WO3 (tungstic oxide) (space group No. 167)
functional: LAK
remark: doubtful: it includes the strain energy of another functional's geometry
formation energy: -2.34 eV/atom
experimental value: WO3 (monoclinic, P21/c): formation enthalpy -842.7 kJ/mol, or -2.184 eV/atom (298 K)

Bi4As2Se3 (space group No. 164)
functional: r²SCAN+D3(BJ)
formation energy: -0.23 eV/atom

Sc3Mn2Ag (space group P4/mmm)
functional: HSE
remark: doubtful: it relaxed to a cell whose proportions differ from the given one's by over 8%
formation energy: -0.14 eV/atom

Ir2B3 (space group P63/mmc)
functional: MACE-MPA-0 (machine-learned potential)
remark: doubtful: it relaxed to a cell whose proportions differ from the given one's by over 8%
formation energy: -0.18 eV/atom